| Compound | Symmetry | Method | Remark | ΔE$_f$ [eV atom⁻¹] |
|---|---|---|---|---|
| NbFe$_3$Te$_4$ | P$\bar{4}$3m | PET-OMat-S (machine-learned potential) | - | -0.02 |
| LaZnPS | R$\bar{3}$m | r2SCAN meta-GGA | - | -1.38 |
| Ru2NiAl | P4/mmm | DFT (PBEsol) | - | -0.20 |
| NaInS$_2$ | I$\bar{4}$2d | r2SCAN meta-GGA | - | -1.08 |
| Hf$_2$NbGa | Cmcm | DFT-LDA | doubtful: it includes the strain energy of another functional's geometry | -0.27 |
| PbFeC$_2$O$_6$ | R$\bar{3}$m | LAK | doubtful: it includes the strain energy of another functional's geometry | -1.56 |
| NbCo$_3$Ni$_2$ | P4/mmm | GAM | doubtful: it includes the strain energy of another functional's geometry | 0.15 |
| Hf2Sn2SSe7 | P3m1 | HSE06 hybrid DFT | doubtful: it includes the strain energy of another functional's geometry | -0.98 |